First-principles data

Within r2SCAN+rVV10, a surface O atom (bonded to 3 Mo, and to Ru of the adsorbate; 0.1 Å above the adsorbate-free surface's top heavy atom) beside reacted tricarbonyl(2,3-dimethylbutadiene)ruthenium (split into C8H10O2Ru (on Mo and O) and CO (on Mo)) on Mo(110) with half a monolayer of O adsorbed at three-fold hollows in a (2×1) pattern (at a coverage of 0.89/nm²) (remark: other products may be lower) is found to have a shortest bond length O-Mo of 2.04 Å, a longest bond length O-Mo of 2.20 Å and a bond length O-Ru (to the adsorbate) of 2.16 Å.